{"formula": "AuLaO", "sg": "No. 166", "xc": "hybrid DFT (HSE06)", "lattice constant a [Å]": 4.067, "lattice constant c [Å]": 26.90, "density [g/cm³]": 9.099, "mean distance to the nearest neighbour [Å]": 2.533, "shortest distance between two atoms [Å]": 2.394}
{"formula": "Al3RhRu2", "sg": "No. 164", "case": "neutral V(Rh) center, pure-element reservoirs, 36-atom supercell", "xc": "TM", "remark": "doubtful: it includes the strain energy of another functional's geometry", "formation energy [eV]": 3.09}
{"formula": "SnPb2SeTe2", "sg": "No. 156", "case": "neutral Te(i) center, 24 atoms per supercell", "xc": "DFT (r2SCAN)", "largest shift of a host atom [Å]": 0.841}
{"formula": "Al4Ir2Mn", "case": "film, in (0001) orientation,, approximately 13 Å thick, indexed in the ordered unit cell, with Sn on the outermost Al sites", "xc": "DFT (PBEsol)", "magnetic moment [μB/atom]": 0.41}
{"formula": "GaAl2AsSb2", "sg": "I-4m2", "case": "(100) surface, 6.4 Å film", "xc": "PET-OMAD-S+D3(BJ) (machine-learned potential)", "surface energy [J/m2]": 0.88}
{"formula": "RhIr3", "case": "film, in (0001) orientation,, about 11 Å thick, with cobalt in place of the outermost iridium", "xc": "DFT (LDA)", "density of states within about 0.2 eV of the Fermi level [states/eV per atom]": 1.444, "spin polarisation near the Fermi level [%]": -19.68, "largest spin moment on one atom [μB]": 1.770}
{"formula": "CuNb2C", "sg": "No. 194", "case": "W(Nb) center, 1 out of 16", "xc": "hybrid DFT (HSE06)", "density of states within about 0.4 eV of the Fermi level [states/eV per atom]": 0.486}
{"formula": "NbTa15", "sg": "No. 65", "case": "Ti(Ta) center (site 2 of 7), 1 out of 45", "xc": "vdW-DF2", "remark": "doubtful: it includes the strain energy of another functional's geometry", "substitution energy [eV]": 0.09}